First-principles data

Q: What does r2SCAN with the gap of G₀W₀@r2SCAN, with independent particles give for Hf6Sn3SiO20 (P2/c, No. 13) (gap: G0W0)?
A: The highest principal long-wave refractive index is 1.98 and the energy of the single oscillator that stands for its dispersion is 11.4 eV.

Task: estimate the r2SCAN with the gap of HSE06, with independent particles result for Al4SiCN4 (Cmc21, No. 36).
Answer: highest principal long-wave refractive index 2.14 and energy of the single oscillator that stands for its dispersion 9.3 eV

Q: What does r2SCAN with the gap of HSE06, with independent particles give for LiZnSi3N5 (P21, No. 4)?
A: The highest principal long-wave refractive index is 2.04 and the energy of the single oscillator that stands for its dispersion is 10.4 eV.

Q: What does r2SCAN+rVV10 with the gap of HSE06, with independent particles give for carbon (Immm, No. 71)?
A: The highest principal long-wave refractive index is 2.59 and the energy of the single oscillator that stands for its dispersion is 3.9 eV.